Formula, Symmetry, Functional, Remark, Result
P-3m1 CaCd2P2(10-11) on P63mc ZnO(10-10), -, r²SCAN+rVV10 with HSE06 band edges, -, barrier height for holes going from CaCd2P2 to ZnO 2.12 eV; barrier height for electrons going from ZnO to CaCd2P2 1.21 eV
Zr2Si–Ge(111) interface, -, r²SCAN with HSE06 band edges, -, Schottky barrier to the conduction band 0.538 eV; Schottky barrier to the valence band 0.115 eV
"cubic InP(111)A/rhombohedral InSe(0001) heterojunction, coincidence cell 2", -, r²SCAN+rVV10 with HSE06 band edges, -, barrier height for holes going from InP to InSe 1.00 eV; barrier height for electrons going from InSe to InP 1.26 eV
cubic Co2MnGe(110)/cubic GaAs(110) interface, -, r²SCAN+rVV10 with HSE06 band edges, this method failed a lab check: a barrier's change between two metals on one substrate, Schottky barrier to the conduction band 0.264 eV; Schottky barrier to the valence band 1.04 eV
HfNBr/MoSe2 bilayer, -, r²SCAN+rVV10 with HSE06 band edges, this method failed a lab check: barrier for holes, barrier height for holes going from MoSe2 to HfNBr 1.38 eV
hexagonal CuAlO2(11-20) grown on tetragonal SnO2(101), -, r²SCAN+rVV10, -, ideal work of separation (W_sep) 1.88 J m⁻²; shortest distance across the interface 1.76 Å; interfacial dipole -1.07 eV
cubic Co2MnSi(110) grown on cubic LaCd(110), -, r²SCAN+rVV10, -, ideal work of separation (W_sep) 2.47 J m⁻²; shortest distance across the interface 2.59 Å; contact potential difference 1.41 eV
cubic SnTe(110) grown on tetragonal CuInSe2(101), -, r²SCAN+rVV10, -, ideal work of separation (W_sep) 0.523 J m⁻²; shortest distance across the interface 2.76 Å; interfacial dipole -0.574 eV
Ti3MoN4, Pm-3m, r²SCAN, -, magnetic moment per atom 0.00 μB/atom
Pm-3m MgPd(111) on Pmn21 Cu2CdSiSe4(010), -, r²SCAN+rVV10, this method failed a lab check: work of separation, ideal work of separation (W_sep) 1.27 J m⁻²
PtGa2–BeTe(110) interface, -, r²SCAN with HSE06 band edges, this method failed a lab check: a barrier's change between two contacts on one III–V crystal; this method failed a lab check: a barrier's change between two nitrides or other such compounds on Si or Ge, Schottky barrier to the conduction band 1.69 eV; Schottky barrier to the valence band 0.717 eV
cubic Rh(111) grown on hexagonal CdS(10-10), -, r²SCAN+rVV10, this method failed a lab check: work of separation, ideal work of separation (W_sep) 1.74 J m⁻²
cubic Mg3P2(100)/tetragonal Cu2CdGeSe4(001) heterojunction, -, r²SCAN+rVV10 with HSE06 band edges, -, barrier height for holes going from Mg3P2 to Cu2CdGeSe4 -1.45 eV; barrier height for electrons going from Cu2CdGeSe4 to Mg3P2 -0.0432 eV
orthorhombic CaNb2O6(100) grown on monoclinic HfZrO4(102) [ferroelectric hafnia (210)], -, r²SCAN+rVV10, -, ideal work of separation (W_sep) 1.82 J m⁻²; shortest distance across the interface 2.13 Å; interfacial dipole -3.67 eV
AlGaAs (75% Al)/AlGaAs (87.5% Al) heterostructure (substrate: AlAs(110)), -, HSE06 + spin-orbit coupling, -, barrier height for electrons going from Al0.75Ga0.25As to Al0.875Ga0.125As -0.0671 eV; barrier height for holes going from Al0.75Ga0.25As to Al0.875Ga0.125As 0.0750 eV; calculated band gap of Al0.75Ga0.25As 1.98 eV; calculated band gap of Al0.875Ga0.125As 1.98 eV
hexagonal AlB2(0001)/cubic ZnRh2O4(111) interface, -, r²SCAN+rVV10 with HSE06 band edges, this method failed a lab check: a barrier's change between two metals on one substrate, Schottky barrier to the conduction band 0.629 eV; Schottky barrier to the valence band 2.31 eV
cubic Pt(111) grown on rhombohedral KLaO2(0001), -, r²SCAN+rVV10, -, shortest distance across the interface 3.27 Å; interfacial dipole 4.00 eV
cubic NiAl(110) grown on orthorhombic LaAsTe(001), -, r²SCAN+rVV10, this method failed a lab check: work of separation, ideal work of separation (W_sep) 1.28 J m⁻²
orthorhombic BeO2H2(001) grown on cubic Ge(100), -, r²SCAN+rVV10, -, ideal work of separation (W_sep) 0.528 J m⁻²; shortest distance across the interface 2.04 Å; interfacial dipole -0.820 eV
cubic HfO2(110) grown on cubic BaSnO3(110), -, r²SCAN+rVV10, -, ideal work of separation (W_sep) 2.21 J m⁻²; shortest distance across the interface 2.03 Å; interfacial dipole -0.234 eV
In0.5625Al0.25Ga0.1875As/In0.0625Ga0.9375As0.5625Sb0.4375 heterostructure (substrate: InP(001)), -, HSE06 + spin-orbit coupling, -, barrier height for electrons going from In0.5625Al0.25Ga0.1875As to In0.0625Ga0.9375As0.5625Sb0.4375 0.167 eV; barrier height for holes going from In0.5625Al0.25Ga0.1875As to In0.0625Ga0.9375As0.5625Sb0.4375 -0.500 eV; calculated band gap of In0.5625Al0.25Ga0.1875As 0.981 eV; calculated band gap of In0.0625Ga0.9375As0.5625Sb0.4375 0.648 eV
rhombohedral Y2C(0001) grown on tetragonal ZrO2(101), -, r²SCAN+rVV10, this method failed a lab check: work of separation, ideal work of separation (W_sep) 2.13 J m⁻²
Cmcm YSi(111) on R-3m Ba3V2O8(01-15), -, r²SCAN+rVV10, this method failed a lab check: work of separation, ideal work of separation (W_sep) 1.20 J m⁻²
antimonene/PbI2 bilayer, -, r²SCAN+rVV10, -, binding energy per unit area 9.26 meV/Å^2; interface spacing 3.84 Å; interfacial dipole 0.0560 eV